DFT results

Q: What does HISS give for oxygen interstitial close to the amorphous HfO$_{2}$/amorphous In$_{2}$O$_{3}$ interface (charge-dependent bonding (0: 3 Hf + 1 O, -2: 3 Hf), 3.0 Å within a-HfO$_{2}$ from interface 2) (remark: one site in one model; shallow levels aren't counted)?
A: The lowest-formation-energy charge state with the Fermi level at the valence band edge of amorphous In$_{2}$O$_{3}$ is 0.00 e and the thermodynamically stable charge state for E$_{F}$ at the a-In$_{2}$O$_{3}$ CBM is -2 e.